Calculated properties

Calculations on an O atom (neighbours Zn at 1.91 Å (which has 4 O), In at 2.04 Å (4 O), In at 2.09 Å (4 O); 1.81 Å from the defect) at an O vacancy (charge +1; the missing O was bonded to 3 In and 1 Zn; nearest metals In at 1.9 Å, Zn at 2.2 Å, In at 2.5 Å, In at 2.8 Å and In at 2.9 Å) in low-density amorphous InGaZnO4 (5.53 g/cm³) with HSE06 on r2SCAN geometries (remark: not checked against measurements; a learned potential made the glass; this form is never the stable one in HSE06) yield a Fermi contact coupling A_iso of ¹⁷O of -87.0 MHz, an oxygen-17 principal hyperfine parameter A of smallest magnitude of -77.0 MHz, an intermediate-magnitude principal value of the ¹⁷O hyperfine tensor of -77.0 MHz and a largest-magnitude principal component of the oxygen-17 hyperfine interaction of -106 MHz.